Calculations on Fr5CuO2Te (space group P4/mmm, no. 123) with HISS yield a softest optical mode frequency at q = 0 (negative if unstable) of 26.24 cm⁻¹.
With GGA-PBEsol, we obtain for D03 Fe3Al (+2% (001) biaxial strain, out-of-plane dimension fixed) a softest optical mode frequency at q = 0 (negative if unstable) of 191.7 cm⁻¹.
With GGA-PBEsol, we obtain for K2H6GeO6 (space group R-3, no. 148) (with the lattice vectors of K2H6PbO6) (remark: doubtful: it relaxed to a cell whose proportions differ from the given one's by over 8%) a softest optical mode frequency at q = 0 (negative if unstable) of 82.99 cm⁻¹, an average high-frequency dielectric constant of 2.631, a long-wavelength index of refraction (isotropic average) of 1.622 and an optical birefringence (extraordinary minus ordinary) of 0.026.
With PET-OMat-S+D3(BJ) (machine-learned potential), we obtain for Lu2O2S (space group P63/mmc, no. 194) a softest optical mode frequency at q = 0 (negative if unstable) of 56.97 cm⁻¹, an average κ_L at 300 K of 15.08 W/(m·K), a lattice thermal conductivity perpendicular to the c axis at 300 K of 17.77 W/(m·K), a κ_L along the c axis at 300 K of 9.701 W/(m·K) and a mean κ_lat of the monoisotopic crystal at T = 300 K of 15.14 W/(m·K).
With r²SCAN, we obtain for Ba4SiGeS4Se4 (space group Pm, no. 6) (-0.75% [010] uniaxial strain) a softest optical mode frequency at q = 0 (negative if unstable) of 49.64 cm⁻¹, an average high-frequency dielectric constant of 4.829 and a long-wavelength index of refraction (isotropic average) of 2.197.
Calculations on Sn4Se3Te (space group R-3m) (on the lattice of Pb4Se3Te) with r²SCAN yield a softest optical mode frequency at q = 0 (negative if unstable) of -80.84 cm⁻¹.
With GGA-PBEsol, we obtain for CaScAu2Ga2 (space group P-3m1) (at 2 GPa) a softest optical mode frequency at q = 0 (negative if unstable) of 69.96 cm⁻¹.
Calculations on LiZrRhSi (space group F-43m, no. 216) with GGA-PBEsol yield a softest optical mode frequency at q = 0 (negative if unstable) of 212.1 cm⁻¹, an average high-frequency dielectric constant of 17.32, an average κ_L at 300 K of 13.46 W/(m·K), a mean κ_lat of the monoisotopic crystal at T = 300 K of 13.82 W/(m·K), a long-wavelength index of refraction (isotropic average) of 4.162 and an optical birefringence (extraordinary minus ordinary) of 0.000.
With r2SCAN+D3(BJ), we obtain for Sn3Pt2S8Se2 (space group P3m1, no. 156) (-1.5% strain along the [11-20] axis, no transverse cell relaxation) a softest optical mode frequency at q = 0 (negative if unstable) of 14.70 cm⁻¹.
With GGA-PBEsol, we obtain for Ag2ZnAsS4 (space group I-42m, no. 121) a softest optical mode frequency at q = 0 (negative if unstable) of 48.11 cm⁻¹.
With r²SCAN, we obtain for ZnVF6 (space group P312, no. 149) (remark: doubtful: the run may have ended in a false, metastable or unconverged electronic or spin state) a softest optical mode frequency at q = 0 (negative if unstable) of -1003 cm⁻¹.
With r²SCAN, we obtain for Pd4AuIn (space group C2/m, no. 12) (under 3 GPa pressure) a softest optical mode frequency at q = 0 (negative if unstable) of 98.29 cm⁻¹.
Calculations on GeSn (space group Pmna) with r²SCAN (remark: metallic, and in good metals electrons carry most of the heat; the lattice part leaves out scattering by electrons, so may be too high) yield a softest optical mode frequency at q = 0 (negative if unstable) of 38.58 cm⁻¹, an average κ_L at 300 K of 14.00 W/(m·K) and a mean κ_lat of the monoisotopic crystal at T = 300 K of 14.84 W/(m·K).
With MACE-MPA-0 (machine-learned potential), we obtain for Mn3Rh (space group Pm-3m, no. 221) ((001) plane strained biaxially by +2.25%) a softest optical mode frequency at q = 0 (negative if unstable) of 115.9 cm⁻¹.
Calculations on SrNiPtZn2 (space group Cmcm) with r²SCAN yield a softest optical mode frequency at q = 0 (negative if unstable) of 49.37 cm⁻¹.
Calculations on WTeO6 (space group R-3, no. 148) with r²SCAN yield a softest optical mode frequency at q = 0 (negative if unstable) of 182.0 cm⁻¹, an average high-frequency dielectric constant of 5.315, a long-wavelength index of refraction (isotropic average) of 2.305 and an optical birefringence (extraordinary minus ordinary) of 0.059.
With SOGGA11, we obtain for Ti3Rh2Pt (space group P4/mmm) a softest optical mode frequency at q = 0 (negative if unstable) of 60.12 cm⁻¹.
Calculations on Sc2TiAlN (space group P4/mmm) with MACE-MPA-0 (machine-learned potential) yield a softest optical mode frequency at q = 0 (negative if unstable) of 158.6 cm⁻¹.
Calculations on Ca2Cu2SiGe (space group P-6m2, no. 187) (with the lattice vectors of Ca2Zn2SiGe) with PET-OMAD-S (machine-learned potential) yield a softest optical mode frequency at q = 0 (negative if unstable) of 78.01 cm⁻¹.
Calculations on CsLiPbF6 (space group P312, no. 149) with r²SCAN yield a softest optical mode frequency at q = 0 (negative if unstable) of 46.73 cm⁻¹, an average high-frequency dielectric constant of 2.076, a long-wavelength index of refraction (isotropic average) of 1.441 and an optical birefringence (extraordinary minus ordinary) of -0.014.
With rVV10, we obtain for Sb4Se2S (space group R-3m, no. 166) (under 1.5 GPa pressure) a softest optical mode frequency at q = 0 (negative if unstable) of 32.42 cm⁻¹.
Calculations on Ti2Sn (space group P63/mmc, no. 194) (under 12 GPa pressure) with HSE yield a softest optical mode frequency at q = 0 (negative if unstable) of 98.38 cm⁻¹.
Calculations on NiAlPSe (space group R3m, no. 160) with GGA-PBEsol yield a softest optical mode frequency at q = 0 (negative if unstable) of 69.13 cm⁻¹.
Calculations on Ga2Sb4N3As3 (space group Pmm2) (on the lattice of Ga2Al4N3As3) with GGA-PBEsol yield a softest optical mode frequency at q = 0 (negative if unstable) of -168.2 cm⁻¹.